DFT results

## WHfS2Te2 (P-6m2), -3% biaxial strain in the (0001) plane
revPBE results
density of states within about 0.2 eV of the Fermi level: 0.554 states/eV per atom